formula, space group, case, expt., method, calculated band gap [eV]
ZrSe₂I₂, "P1̄, no. 2", -, -, DSH, 2.28
MgLa₃Ce₃Sn, "P4̄m2, no. 115", -, -, PBEsol+SOC, 0.00
Mn₃Ge, "P6₃/mmc, no. 194", "(101̄1) slab, slab thickness = 9.0 Å", "bulk Mn3Ge (phase not stated): band gap = 0 eV (a metal, no gap)", HISS, 0.00
TaNbCr₂Mo₈, "C2/m, no. 12", -, -, HSE06, 0.00
Ba4Mg5La, P4/mmm, -, -, HSE06, 0.00
MnCoCuAl, F-43m, -, -, r2SCAN, 0.00
Ba4InO, I41/a, -, -, TM, 0.00
BaRh₂GeP, "I4mm, no. 107", -, -, HSE06, 0.00
RbTlI₂, "R3m, no. 160", -, -, HSE06, 3.68
Sc4RuPd2Zn, C2/m, -, -, HSE06, 0.00
Zr₅Ru₄Ni, "P4/mmm, no. 123", "(101) slab, slab thickness = 9.5 Å", -, HISS, 0.00
CrIr₂Rh, "Ama2, no. 40", "(010) slab, slab thickness = 9.3 Å", -, LDA, 0.00
GaAl₃AsSb₃, "P3m1, no. 156", "(112̄0) slab, slab thickness = 10.7 Å", -, PBEsol, 0.99
hafnium diselenide, "R3̄m, no. 166", -, HfSe2 (P-3m1): band gap = 1.1 eV, HSE12, 1.30
β-Sr₂GeN₂, -, "(110) slab, slab thickness = 9.7 Å", -, HSE06, 1.06
UIr₃, "Pm3̄m, no. 221", "(111) slab, slab thickness = 4.6 Å", "bulk UIr3 (AuCu3 type, Pm-3m): band gap = 0 eV (a metal, no gap)", r2SCAN+SOC, 0.00
CaMg₅InGa, "C2/c, no. 15", -, -, HISS, 0.00
Ni3AgCoCuSn2, Pm, -, -, HSE06, 0.00
Ti₂IrRh₅, "I4/mmm, no. 139", -, -, optPBE-vdW, 0.00
Zr₃NbN₄, "R3̄m, no. 166", "(112̄0) slab, slab thickness = 8.0 Å", -, HISS, 0.00
CaScNi₂Al₄, "Amm2, no. 38", "(010) slab, slab thickness = 6.0 Å", -, PBEsol, 0.00
TiVAl₂, "I4/mmm, no. 139", "(100) slab, slab thickness = 9.6 Å", -, HSE06, 0.00
Mn₃Pt₂Ni₅, "Pmmm, no. 47", -, -, HSE03, 0.00
BaSnRhGe2, Fmm2, -, -, revTPSS, 0.00